- the aqueous cleavage of the Si-O bond of Si(OSiH3)2(OH)-OSiH3 (a cluster model of SiO2) by H3PO4, 3 further explicit waters, etchant at 1 mol/L, an alternative to the lowest path found, associative path: ωB97M-V/SMD//B3LYP-D4 (remark: this method missed its lab check) Gibbs free energy barrier at 25 °C (largest rise from the reactants or any preceding minimum) 82.9 kJ mol⁻¹
- Mg/Zr co-doped rocksalt GaN with 8.33% Mg and 8.33% Zr on the cation sites, stress-free, one quasi-random Ga40Mg4Zr4N48 cell: r2SCAN+rVV10 effective coordination number (ECN) of N 5.9, average bond distance of N to its bonded neighbors 2.126 angstrom
- low-density amorphous InGaZnO<sub>4</sub> (5.24 g/cm³), O atom (bonded to 3 In and 1 Zn at 2.08 to 2.37 Å), defect-free, quenched sample 5: r2SCAN with semicore states (remark: such values missed their lab check; a learned potential made the glass) C_Q (e²qQ/h) of ¹⁷O 4.01 MHz
- Hf-substituted In<sub>2</sub>O<sub>3</sub> (Ia-3, 6.25% of the In sublattice, dopant concentration 1.9×10²¹ cm⁻³), periodic array of neutral dopants, site beside 6 O, at the undoped r2SCAN lattice, site symmetry 2, no spin-orbit coupling: HSE06 on r2SCAN geometries (remark: this method missed its lab check; another form is close in energy, and other methods may prefer it) calculated bandgap shift upon doping, measured between the host-like band edges 0.012 eV
- wurtzite-structure GaN containing 12.5 at.% strontium and 12.5 at.% germanium relative to total cations, stress-free, one quasi-random Ga36Sr6Ge6N48 cell, single domain: r²SCAN (remark: not checked against measurements) elastic stiffness constant C<sub>11</sub> 268 GPa, elastic stiffness constant C<sub>12</sub> 119 GPa, elastic stiffness constant C<sub>13</sub> 92 GPa, elastic stiffness constant C<sub>33</sub> 293 GPa, elastic stiffness constant C<sub>44</sub> 73 GPa
- gas-phase dissociative ionization e⁻ + NbMe2 → NbMe + CH3⁺ + 2 e⁻: CCSD(T)//ωB97X-D3(BJ) (remark: not checked against measurements) thermochemical reaction threshold ΔE(0 K) 12.64 eV
- adsorbed HCl on TMS-capped α-cristobalite SiO<sub>2</sub>(101), 2.4 O-TMS/nm² and 2.4 OH/nm², coverage 0.61 per nm², intact: r2SCAN+rVV10 (remark: distant slab atoms move, so it may depend on the cell's size; one of several forms of this termination) surface preparation energy (distortion to the adsorption geometry) 0.12 eV, energy cost of distorting the adsorbate from its free geometry to its adsorbed geometry 0.02 eV, interaction energy (E<sub>int</sub>) of the distorted fragments, adsorbate and surface -0.63 eV, nonlocal dispersion contribution to the adsorption energy -0.16 eV, zero-point energy change upon adsorption (ΔZPE) 0.06 eV, ω<sub>max</sub> of the adsorbate (harmonic) 2422 cm-1
- amorphous form of AlF<sub>3</sub>, reaction Al(hfac)* + 2 F* → Al vacancy + AlF2(hfac)(g) at a top Al atom (originally bonded to 5 F), 1.39 nm² cell: rev-vdW-DF2//r2SCAN+rVV10 (remark: not checked against measurements; one site of one small amorphous model) desorption energy of the volatile etch product 3.15 eV